Calculated properties

Compound; Space group; System; Method; Bader charge on Sr for defect charge state q = 0 [e]; Bader charge on Sr for defect charge state q = -1 [e]
ordered Ga0.875Al0.125As; F-43m, no. 216; strontium-on-gallium substitution (SrGa), ordered-alloy host, Wyckoff position 24g, coordinated by 4 As atoms (mean bond length 2.46 Å); DFT (r2SCAN); 1.40; 1.41